Rb3TlOs2O8 [P-3m1] | r2SCAN shifted to the HSE06 gap | refractive index perpendicular to the c axis at 589 nm: 2.14 | refractive index n_c at 589 nm: 2.15
Sc(NH3)Cl3 [P-1] | r2SCAN+rVV10 | n(Cl 3p) per atom summed over filled states: 5.5 | VBM-referenced center of mass of the occupied Cl 3p partial DOS: -1.34 eV
Ba2SrO3 [Immm] | r²SCAN | conduction-band density-of-states effective mass: 0.64 m_e | effective density of states in the conduction band at 300 K: 1.3e+19 per cm³ | energy distance from the lowest conduction band to the next: 1.16 eV | m_h*: 1.1 m_e | m*_DOS,h: 4.0 m_e | effective valence band density of states (300 K): 2e+20 per cm³
Sr(PF6)F [P-1] | r2SCAN shifted to the HSE06 gap | direct absorption onset at α = 1 μm⁻¹: 9.52 eV | calculated absorption threshold measured from the band-gap energy: 0.36 eV | direct absorption onset at α = 10 μm⁻¹: 11.31 eV | direct absorption coefficient at 589 nm: 0.00 per μm | ideal solar cell efficiency for a 0.5 μm thick absorber with direct absorption only: 0.0 %